Calculated properties

r²SCAN run on glassy InGaZnO4, In atom (bonded to 6 O at 2.09 to 2.23 Å), defect-free, quenched sample 6 (remark: such values missed their lab check, which had only other elements; a learned potential made the glass) finished: ¹¹⁵In C_Q = 139 MHz, quadrupole asymmetry parameter η = 0.36
LAK on r2SCAN geometries run on glassy In2O3, In atom (bonded to 5 O; 3.41 Å from the defect) at interstitial H (charge +1; as a hydroxyl; nearest metals In at 2.6 Å, In at 2.7 Å, In at 2.8 Å, In at 2.9 Å and In at 3.1 Å) (remark: such values missed their lab check, which had only other elements; a learned potential made the glass) finished: ¹¹⁵In C_Q = -140 MHz